PBEsol run on Hf2TaWC4 (#65) finished: density of electronic states g(E) within roughly 0.2 eV on either side of the Fermi level = 0.296 states/eV per atom, Voigt–Reuss–Hill shear modulus = 217.3 GPa, Hill Young's modulus EH = 527.5 GPa, polycrystalline Poisson's ratio ν (Hill average) = 0.214, polycrystalline P-wave velocity = 6.488 km/s, transverse wave speed cT in a polycrystalline solid = 3.915 km/s
PBEsol run on In2Al2AsSb3 (#160) finished: volume = 30 Å³/atom